yttrium oxysulphate (Y2O2(SO4)) (space group C2/c) by r2SCAN meta-GGA → formation energy -2.95 eV per atom